Compound, Case, Functional, Remark, Result
amorphous Si3N4 surface with 4.3 NH2 nm⁻² and 4.3 NH nm⁻², "SiH2I2 adsorbed, 1.16 nm² surface unit cell, gas-phase pressure of 10 Pa", transition-state theory on HSE06-D3(BJ)//r²SCAN+rVV10, not checked against measurements; one patch of a glass that a learned potential made; the adsorbed molecule has a nearly broken bond; the slab has a lower form, "log10 θ_mol,eq (fractional, non-reactive) at 250 °C -1.9"
OH-terminated amorphous SiO2 (4.1 OH nm⁻²), "ethanethiol adsorbed, 1.45 nm² surface unit cell, gas-phase pressure of 10 Pa", transition-state theory on r²SCAN+rVV10, not checked against measurements; one patch of a glass that a learned potential made; the slab has a lower form, "log10 θ_mol,eq (fractional, non-reactive) at 250 °C -5.0"
amorphous Al2O3 with 7.2 OH per nm², "H2 adsorbed on a full inhibitor layer of isopropanol (bound by iPrOH + OH* → C3H7O* + H2O; 3.6 per nm²), 1.11 nm² cell, gas at 10 Pa", transition-state theory on rev-vdW-DF2//r²SCAN+rVV10, r2SCAN+rVV10 missed its lab check on layers' densities and losses; one patch of a glass that a learned potential made; the slab has a lower form, "log10 θ_mol,eq (fractional, non-reactive) at 250 °C -9.0"
bare Ru(0001), "tetrakis(ethylmethylamido)hafnium adsorbed on a full inhibitor layer of trimethoxy(propyl)silane (bound by Si(nPr)(OMe)3 → SiC6H15O3* + ½ H2; 1.9 per nm²), less one molecule per cell,, 1.57 nm² cell, gas at 10 Pa", transition-state theory on r²SCAN+rVV10, "not checked against measurements; the inhibitors move aside, over an unknown barrier; with estimated vibrations", "log10 θ_mol,eq (fractional, non-reactive) at 250 °C 0.0"
pristine Mo(110), "MoCl5 adsorbed on a full inhibitor layer of CF3COOH (bound by CF3COOH → C2OF3* + O* + ½ H2; 3.9 per nm²), 1.54 nm² surface unit cell, gas-phase pressure of 10 Pa", transition-state theory on optB88-vdW//r²SCAN+rVV10, not checked against measurements; with estimated vibrations, "log10 θ_mol,eq (fractional, non-reactive) at 400 °C -7.7"
"OH-covered m-HfO2(-111) (terminal hydroxyls: 2.3 nm⁻², bridging hydroxyls: 2.3 nm⁻²)", "MoO2Cl2 adsorbed, 1.31 nm² surface unit cell, gas-phase pressure of 10 Pa", transition-state theory on optB88-vdW//r²SCAN+rVV10, not checked against measurements, "log10 θ_mol,eq (fractional, non-reactive) at 250 °C 0.0"
pristine W(110), "tetraisopropoxohafnium adsorbed, 1.48 nm² surface unit cell, gas-phase pressure of 10 Pa", transition-state theory on optB88-vdW//r²SCAN+rVV10, not checked against measurements, "log10 θ_mol,eq (fractional, non-reactive) at 250 °C 0.0"
bare TiN(100), "diethyl sulfide adsorbed, 1.16 nm² cell, gas at 10 Pa", transition-state theory on rev-vdW-DF2//r²SCAN+rVV10, not checked against measurements, "log10 θ_mol,eq (fractional, non-reactive) at 250 °C -4.3"